wurtzite AlN (P63mc), interstitial O, neutral, 1e20 defects/cm³, averaged over directions by r2SCAN + T-matrix and Boltzmann transport (remark: this method missed its lab check) => lattice thermal conductivity suppression (1 − κ_L/κ_L,0) at room temperature 44 %, defect-induced thermal resistivity at room temperature 2.3 m K/kW
4H-SiC (P63mc), Ca on C's site, 4H polytype, hexagonal (h) C site, charge -1, 1 unpaired electron, Ca relaxed off the site, no free-carrier scattering, 1e20 defects/cm³, averaged over directions by r2SCAN + T-matrix and Boltzmann transport (remark: this method missed its lab check on dopants that give free carriers; the defect's scattering is probably a little low; leaves out scattering by the defect's spin or reorientation; rough, as an atom is too loosely held to be harmonic; its structure depends on the supercell's size) => lattice thermal conductivity suppression (1 − κ_L/κ_L,0) at room temperature 66 %, defect-induced thermal resistivity at room temperature 4.6 m K/kW
diamond (carbon), substitutional Te impurity, charge +2, no free-carrier scattering, 1e20 defects/cm³ by PBEsol (partly with r2SCAN force constants) + T-matrix and Boltzmann transport (remark: the same calculation in r2SCAN missed its lab check on dopants that give free carriers; from a small supercell, whose images affect the defect strongly) => lattice thermal conductivity suppression (1 − κ_L/κ_L,0) at room temperature 80 %, defect-induced thermal resistivity at room temperature 1.7 m K/kW
diamond cubic silicon, W interstitial defect, neutral, 1e20 defects/cm³ by HSE06 (partly with r2SCAN force constants) + T-matrix and Boltzmann transport (remark: the same calculation in r2SCAN missed its lab check; from a small supercell, whose images affect the defect strongly) => lattice thermal conductivity suppression (1 − κ_L/κ_L,0) at room temperature 72 %, defect-induced thermal resistivity at room temperature 15 m K/kW
diamond-cubic germanium, substitutional Bi impurity, charge +1, no free-carrier scattering, 1e20 defects/cm³ by HSE06 (partly with r2SCAN force constants) + T-matrix and Boltzmann transport (remark: the same calculation in r2SCAN missed its lab check on dopants that give free carriers) => lattice thermal conductivity suppression (1 − κ_L/κ_L,0) at room temperature 41 %, defect-induced thermal resistivity at room temperature 10 m K/kW
zinc-blende Ge0.5Si0.5, Zn at the Si position, ordered model, charge -2, no free-carrier scattering, 1e20 defects/cm³ by PBEsol (partly with r2SCAN force constants) + T-matrix and Boltzmann transport (remark: the same calculation in r2SCAN missed its lab check on dopants that give free carriers; the real, disordered material conducts heat much less well) => lattice thermal conductivity suppression (1 − κ_L/κ_L,0) at room temperature 52 %, defect-induced thermal resistivity at room temperature 9.9 m K/kW
cubic BAs (F-43m), Zr on B's site, charge +1, Zr relaxed off the site, no free-carrier scattering, 1e20 defects/cm³ by HSE06 (partly with r2SCAN force constants) + T-matrix and Boltzmann transport (remark: the same calculation in r2SCAN missed its lab check on dopants that give free carriers; from a small supercell, whose images affect the defect strongly) => lattice thermal conductivity suppression (1 − κ_L/κ_L,0) at room temperature 94 %, defect-induced thermal resistivity at room temperature 9.0 m K/kW
zinc-blende aluminum arsenide, O interstitial defect, charge -2, no free-carrier scattering, 1e20 defects/cm³ by HSE06 (partly with r2SCAN force constants) + T-matrix and Boltzmann transport (remark: the same calculation in r2SCAN missed its lab check on dopants that give free carriers; the defect's scattering is probably a little low) => lattice thermal conductivity suppression (1 − κ_L/κ_L,0) at room temperature 66 %, defect-induced thermal resistivity at room temperature 20 m K/kW
hexagonal gallium nitride, As at the Ga position, neutral, 1e20 defects/cm³, averaged over directions by HSE06 (partly with r2SCAN force constants) + T-matrix and Boltzmann transport (remark: the same calculation in r2SCAN missed its lab check) => lattice thermal conductivity suppression (1 − κ_L/κ_L,0) at room temperature 51 %, defect-induced thermal resistivity at room temperature 4.3 m K/kW
BN (F-43m), Cl on N's site, charge +1, 1 unpaired electron, no free-carrier scattering, 1e20 defects/cm³ by HSE06 (partly with r2SCAN force constants) + T-matrix and Boltzmann transport (remark: the same calculation in r2SCAN missed its lab check on dopants that give free carriers; the defect's scattering is probably a little low; leaves out scattering by the defect's spin or reorientation) => lattice thermal conductivity suppression (1 − κ_L/κ_L,0) at room temperature 52 %, defect-induced thermal resistivity at room temperature 1.2 m K/kW
periclase (magnesium oxide), Cu interstitial defect, charge +1, no free-carrier scattering, 1e20 defects/cm³ by PBEsol (partly with r2SCAN force constants) + T-matrix and Boltzmann transport (remark: the same calculation in r2SCAN missed its lab check on dopants that give free carriers; the defect's scattering is probably a little low; may not be converged in the phonon mesh; rough, as an atom is too loosely held to be harmonic) => lattice thermal conductivity suppression (1 − κ_L/κ_L,0) at room temperature 39 %, defect-induced thermal resistivity at room temperature 12 m K/kW
indium gallium zinc oxide (R3m, No. 160), Er at the Ga position, ordered model, neutral, 1e20 defects/cm³, averaged over directions by r2SCAN + T-matrix and Boltzmann transport (remark: this method missed its lab check; the real, disordered material conducts heat much less well; probably a little high, from the phonon mesh) => lattice thermal conductivity suppression (1 − κ_L/κ_L,0) at room temperature 18 %, defect-induced thermal resistivity at room temperature 9.1 m K/kW
zinc-blende InP (F-43m), Zr on In's site, charge +1, no free-carrier scattering, 1e20 defects/cm³ by HSE06 (partly with r2SCAN force constants) + T-matrix and Boltzmann transport (remark: the same calculation in r2SCAN missed its lab check on dopants that give free carriers; the defect's scattering is probably a little low) => lattice thermal conductivity suppression (1 − κ_L/κ_L,0) at room temperature 54 %, defect-induced thermal resistivity at room temperature 16 m K/kW
ZB gallium arsenide, Ti at the Ga position, charge +1, no free-carrier scattering, 1e20 defects/cm³ by r2SCAN + T-matrix and Boltzmann transport (remark: this method missed its lab check on dopants that give free carriers; the defect's scattering is probably a little low) => lattice thermal conductivity suppression (1 − κ_L/κ_L,0) at room temperature 35 %, defect-induced thermal resistivity at room temperature 12 m K/kW
monoclinic gallium oxide, Cu at the Ga position, octahedral Ga site, neutral, 2 unpaired electrons, 1e20 defects/cm³, averaged over directions by r2SCAN + T-matrix and Boltzmann transport (remark: this method missed its lab check; leaves out scattering by the defect's spin or reorientation; probably a little high, from the phonon mesh) => lattice thermal conductivity suppression (1 − κ_L/κ_L,0) at room temperature 2.5 %, defect-induced thermal resistivity at room temperature 1.4 m K/kW
β-silicon nitride, In at the Si position, charge -3, In relaxed off the site, like an interstitial beside a vacancy, no free-carrier scattering, 1e20 defects/cm³, averaged over directions by HSE06 (partly with r2SCAN force constants) + T-matrix and Boltzmann transport (remark: the same calculation in r2SCAN missed its lab check on dopants that give free carriers; the defect's scattering is probably a little low; this method makes the pure crystal's conductivity far too high; a defect's relative effect may be much too large) => lattice thermal conductivity suppression (1 − κ_L/κ_L,0) at room temperature 71 %
monoclinic ZrO2 (P21/c), Zn on Zr's site, charge -2, no free-carrier scattering, 1e20 defects/cm³, averaged over directions by HSE06 (partly with r2SCAN force constants) + T-matrix and Boltzmann transport (remark: the same calculation in r2SCAN missed its lab check on dopants that give free carriers; the defect's scattering is probably a little low; the host's anharmonic force constants fit less well than usual) => lattice thermal conductivity suppression (1 − κ_L/κ_L,0) at room temperature 21 %, defect-induced thermal resistivity at room temperature 24 m K/kW
sapphire (alumina), O vacancy, charge +2, no free-carrier scattering, 1e20 defects/cm³, averaged over directions by PBEsol (partly with r2SCAN force constants) + T-matrix and Boltzmann transport (remark: the same calculation in r2SCAN missed its lab check on dopants that give free carriers; the defect's scattering is probably a little low; a lower structure may have been missed; this charge state may not be the stable one) => lattice thermal conductivity suppression (1 − κ_L/κ_L,0) at room temperature 17 %, defect-induced thermal resistivity at room temperature 5.8 m K/kW